First-principles data

L21 HfNi2Ga, same cell size and shape as TiNi2Ga
functional: HSEsol
remark: doubtful: the cells may be in different spin or electronic states, so their differences needn't come from the stated change
DOS within ~0.2 eV of EF: 0.439 states/eV per atom

Y3RhIn2Al3 (space group P-62m, no. 189)
functional: optPBE-vdW
remark: doubtful
DOS within ~0.2 eV of EF: 0.421 states/eV per atom

HfTe (space group P-6m2, no. 187)
functional: TM
DOS within ~0.2 eV of EF: 0.118 states/eV per atom

RhSn (space group P63/mmc, no. 194)
functional: HISS
DOS within ~0.2 eV of EF: 0.270 states/eV per atom

ZrTi2Se6 (space group P-3m1, no. 164), -1.2% uniaxial deformation along [1-100]
functional: LAK
DOS within ~0.2 eV of EF: 0.112 states/eV per atom

PtCuAgZn (space group P4mm)
functional: HSE03+SOC
DOS within ~0.2 eV of EF: 0.237 states/eV per atom
Fermi velocity averaged over the Fermi surface: 10.78 10⁵ m/s

ZrTiAg2Cu2In2 (space group P-4m2, no. 115)
functional: LDA
DOS within ~0.2 eV of EF: 0.448 states/eV per atom

Ni2In3 (space group P-3m1, no. 164), +1.6% uniaxial deformation along [11-20]
functional: AM05
DOS within ~0.2 eV of EF: 0.344 states/eV per atom

LaPt3 (space group Pm-3m), on the lattice of LaSn3
functional: HSE
DOS within ~0.2 eV of EF: 0.350 states/eV per atom

Ti2CuC (space group P63/mmc, no. 194)
functional: MS-B86bl
DOS within ~0.2 eV of EF: 0.907 states/eV per atom

Ti4O (space group Pm-3m, no. 221), same cell size and shape as Zr4O
functional: HSE
DOS within ~0.2 eV of EF: 0.587 states/eV per atom

SrSb (space group Immm, no. 71)
functional: optB88-vdW
DOS within ~0.2 eV of EF: 0.283 states/eV per atom
Fermi velocity averaged over the Fermi surface: 3.976 10⁵ m/s

BaZn2AgSi (space group I4mm, no. 107)
functional: HSE
DOS within ~0.2 eV of EF: 0.338 states/eV per atom

Y4ZnSi3 (space group P4/mmm, no. 123)
functional: HSE
DOS within ~0.2 eV of EF: 0.614 states/eV per atom

TiAg2Al (space group Fm-3m, no. 225)
functional: WC
DOS within ~0.2 eV of EF: 0.564 states/eV per atom
Fermi velocity averaged over the Fermi surface: 3.993 10⁵ m/s

HfPd5 (space group Cmmm, no. 65)
functional: PBEsol+SOC
DOS within ~0.2 eV of EF: 0.443 states/eV per atom